First-principles data

Pd5Si (space group Cm)
functional: r2SCAN
plasma frequency: 5.32 eV
rms Fermi velocity: 5.48 ×10⁵ m/s
resistivity times mean free path: 10.3 ×10⁻¹⁶ Ω m²
lowest plasma frequency: 4.77 eV
highest plasma frequency: 5.64 eV
resistivity times mean free path along best axis: 8.62 ×10⁻¹⁶ Ω m²

W5MnIr6 (space group Immm)
functional: r2SCAN
net moment: 0.0 μB/atom

Y2ZnSi (space group P2_1/m)
functional: r2SCAN
calculated band gap: 0.0 eV

LaAsS (space group Pnma)
functional: r2SCAN
mean Bader basin volume (La): 20.5 Å³
mean Bader basin volume (As): 24.9 Å³
mean Bader basin volume (S): 26.7 Å³

YSc2GaC (space group P4/mmm)
functional: r2SCAN
shear modulus: 83.0 GPa
Young's modulus: 194 GPa
Poisson ratio: 0.17
density: 4.43 g/cm³
hydrostatic bulk modulus: 98.1 GPa
universal anisotropy index: 0.10

Tb3Ag3Ga8 (space group Immm)
functional: r2SCAN
mean Bader basin volume (Tb): 17.9 Å³
mean Bader basin volume (Ag): 19.6 Å³
mean Bader basin volume (Ga): 18.8 Å³

ZrVP (space group P4/nmm)
functional: r2SCAN
unscreened plasma energy of free electrons: 3.75 eV
least unscreened plasma energy over polarisations: 3.00 eV
lowest plasmon: 19.73 eV
sunlight absorbed by an opaque piece: 42 %
daylight through a 10 nm film: 20 %
width of hyperbolic range: 0.00 eV

(NO2)RuF6 (space group Cmmm)
functional: r2SCAN+rVV10 shifted to the HSE06 gap
onset of direct absorption at 1 per μm: 3.86 eV
calculated onset above band gap: 0.00 eV
onset of direct absorption at 10 per μm: 3.93 eV
direct absorption at 589 nm: 0.00 per μm
efficiency of an ideal solar cell 0.5 μm thick by direct absorption: 0.1 %

Cs2NaCuF6 (space group Fm-3m)
functional: r2SCAN
energy of formation: -2.6 eV/atom

NbSiSb (space group P4/nmm)
functional: r2SCAN
mean interband ε2 from 800 to 2500 nm: 14

EuCo9Si2 (space group I4_1/amd)
functional: r2SCAN
states at the Fermi level: 0.88 per eV per atom

body-centered tetragonal lithium boron nitride
functional: r2SCAN
distance to the next valence band: 0.00 eV

ZrTi2N (space group Cmmm)
functional: r2SCAN
elastic constant (C44): 55.8 GPa
elastic constant (C55): 107 GPa
elastic constant (C66): 104 GPa

Fe3Ir4 (space group I4/mmm)
functional: r2SCAN
states at the Fermi level per eV per atom of its element (Fe 3d): 0.52
states at the Fermi level per eV per atom of its element (Ir 5d): 0.96

Hf2CuIn (space group I4/mmm)
functional: r2SCAN
states at Fermi level with spin-orbit coupling: 0.54 per eV per atom

SrBiSb2 (space group P4/mmm)
functional: r2SCAN+rVV10
interband ε2 (3 eV): 6.6
interband ε2 (5 eV): 4.5